Compound & Space group & Theory & Calculated smallest direct gap [eV] \\
\hline
MgCuP & P4/nmm & TM & 0.656 \\